Computed values

Calculations on an In atom (bonded to 5 O at 2.05 to 2.39 Å) in low-density amorphous InGaZnO4 (4.75 g/cm³) (defect-free, quenched sample 7) with r2SCAN with semicore states (remark: such values missed their lab check, which had only other elements; a learned potential made the glass) yield a quadrupole coupling C_Q of ¹¹⁵In of -175 MHz. Calculations on interstitial Cr in zinc-blende BP (space group F-43m) (neutral, 1e20 defects/cm³) with HSE06 (partly with r2SCAN force constants) + T-matrix and Boltzmann transport (remark: the same calculation in r2SCAN missed its lab check; from a small supercell, whose images affect the defect strongly) yield a reduction of the lattice thermal conductivity at 300 K of 65 % and an added thermal resistivity at 300 K of 3.5 m K/kW. With PBEsol, we obtain for the band of the Ge-Cl stretch of Cl bonded to Ge (one mode per cell) at the reacting site before the step H(g) + Cl* → HCl(g) (at a surface Ge atom next to Si) on Cl-covered Si(001)-2×1 (2.4 nm² cell) (remark: not checked against measurements) an infrared intensity (per cell, field normal to the surface) of 7.7 km/mol. Calculations on tetraisopropoxohafnium adsorbed on a full inhibitor layer of (dimethylamino)trimethylsilane (bound by SiMe3(NMe2) → SiC5H14N* + ½ H2; 2.0 per nm²) on bare (110) face of tungsten (1.48 nm² cell, gas at 10 Pa) with transition-state theory on rev-vdW-DF2//r2SCAN+rVV10 (remark: not checked against measurements; with estimated vibrations) yield a log10 of the equilibrium fractional coverage by the intact molecule, ignoring reactions (250 °C) of -9.9. With PBEsol, we obtain for aluminum cluster (n = 5) on a monolayer MoS2 support (lowest form found, unreacted with the surface) (remark: the same calculation in r2SCAN+rVV10 missed its lab check; a larger cell may hold a lower, longer shape) a binding energy per atom against isolated adatoms (positive if bound) of 0.72 eV, an energy to detach one atom as an isolated adatom of 0.93 eV, an energy per atom relative to the bulk metal of 1.44 eV, a binding energy per atom against free atoms (positive if bound) of 2.37 eV and an energy to split into adsorbed clusters of 3 and 2 atoms of 1.85 eV. Calculations on the reaction C6H6* + O* → cyclo[CCHCHCHCHCH]* + OH* on Mo(110) with optB88-vdW//rev-vdW-DF2 (remark: the same calculation in rev-vdW-DF2 missed its lab check) yield an activation barrier from the separately adsorbed reactants of 1.56 eV. Calculations on the bond scission N2H4(a) → NH2NH(a) + H(a) on Ru(0001) with an ethylbenzene adlayer of 1.3 molecules/nm² (1.59 nm² cell, PhEt: ethylbenzene) with rev-vdW-DF2 (remark: this method missed its lab check on clean surfaces' barriers; any barrier to entering the layer is left out) yield an energy of the transition state relative to the gas-phase reactant of -0.49 eV. Calculations on a Zn atom (bonded to 4 O; 2.74 Å from the defect) at an O vacancy (charge +2; the missing O was bonded to 1 Ga and 2 Zn; nearest metals Zn at 2.3 Å, Zn at 2.6 Å, Zn at 2.7 Å, Zn at 2.7 Å and Ga at 3.1 Å) in amorphous Ga-Zn mixed oxide with a molar Ga-to-Zn ratio of 1:5 with r2SCAN (remark: not checked against measurements; a learned potential made the glass; includes a lasting rearrangement of the glass; without the cell's charged background, about 0.2 eV higher per unit of positive charge; with the core hole its sign may differ) yield an initial-state Zn 1s binding-energy shift (relative to its element's mean in the defect-free film) of -0.15 eV and an initial-state Zn 1s binding-energy shift (relative to the same atom without the defect) of 0.51 eV. With r2SCAN+rVV10, we obtain for hydroxylated anatase TiO2(001), with 4.7 terminal OH per nm², after replacing 3.1 OH per nm² by Br (1.28 nm² cell) (remark: from a provisional projection) a mean ICOHP of the intact back bonds to O before the modification (surface Ti bonded to 1 Br of the added atoms) of -4.58 eV and a mean ICOHP of the intact back bonds to O after the modification (surface Ti bonded to 1 Br of the added atoms) of -4.65 eV. Calculations on orthorhombic Ni1 Si1 (space group Pnma) (MnP-type structure, axes b < a < c, in biaxial tension in (010), equal strains in the plane, free along its normal) with r2SCAN yield a volume change (at 0.8% biaxial strain) of 0.5 %, a volume change (at 2% biaxial strain) of 1.1 %, a volume change (at 2.5% biaxial strain) of 1.3 %, a volume change (at 2.8% biaxial strain) of 1.2 %, a volume change (at 3% biaxial strain) of 1.2 % and a volume change (at 3.5% biaxial strain) of 1.1 %. Calculations on CH3OH* dissociation to CH3O* + H* on the RhAl(110) surface exposing both Al and Rh with r2SCAN+rVV10//rev-vdW-DF2 (remark: not checked against measurements) yield a reaction energy (each species adsorbed separately) of -0.80 eV. Calculations on the Σ51 (551)[1-10] symmetric tilt grain boundary in rock-salt TiC with r2SCAN + Landauer transport (remark: this method missed its lab check on pure metals' clean boundaries) yield a specific resistance of 8.69 fΩ m², a mean electron reflection probability of 73.7 % and a Landauer conductance per area of 0.08481 ×10¹⁵ S/m². Calculations on an As dangling bond backed by one As atom, one Ga atom and one In atom near the Al2O3 interface with the As-terminated (001) face of In0.5Ga0.5As (1.3 Å into the In0.5Ga0.5As from interface 1, the upper As-terminated (001) face of In0.5Ga0.5As against Al2O3, total charge +1, reaction: As-H + H in a bond of the channel → bare As + H2) with HSE06 + transition-state theory with a kT/h prefactor (remark: one path at one site in one model; the bonds that change differ from those named; the reactants have a lower arrangement; not checked against measurements) yield a log10 of the zero-point-corrected forward rate per second (at 125 °C) of -8.5 and a log10 of the zero-point-corrected forward rate per second (at 400 °C) of 0.5. Calculations on (cyclopentadienyl)tris(dimethylamido)hafnium adsorbed on a full inhibitor layer of trichloro(propyl)silane (bound by Si(nPr)Cl3 + H* → SiC3H7Cl2* + HCl; 2.5 per nm²), less one molecule per cell, on amorphous HfO2 with 6.7 OH per nm² (1.19 nm² cell) with transition-state theory on ωB97M-V//r2SCAN+rVV10 (remark: not checked against measurements; one patch of a glass that a learned potential made; with estimated vibrations) yield a Arrhenius activation energy of molecular desorption (250 °C) of 1.13 eV, a log10 of the rate constant of molecular desorption in s⁻¹ (150 °C) of 5.6, a log10 of the rate constant of molecular desorption in s⁻¹ (250 °C) of 8.2 and a log10 of the rate constant of molecular desorption in s⁻¹ (350 °C) of 9.9. Calculations on the gas-phase dissociation GeEtCl2 → GeEtCl + Cl with ωB97M-V//ωB97X-D3(BJ) (remark: not checked against measurements) yield a bond dissociation energy at 0 K of 2.65 eV. Calculations on the reaction [C4H7O2]* + MoO2Cl2 → Cl* + [C4H7O2]MoO2Cl at a full inhibitor layer of butanoic acid (bound by nPrCOOH + NH2* → C4H7O2* + NH3; 4.3 per nm²), less one molecule per cell, on amorphous Si3N4 with 4.3×10¹⁴ cm⁻² NH2 and 4.3×10¹⁴ cm⁻² NH (1.16 nm² cell) with optB88-vdW//r2SCAN+rVV10 (remark: not checked against measurements; its edge-sharing tetrahedra may be unusually reactive; one patch of a glass that a learned potential made; the slab has a lower form) yield a reaction energy (from the separated reactants to the adsorbed products) of -0.25 eV and a reaction energy (from the separated reactants to the separated products) of 0.78 eV.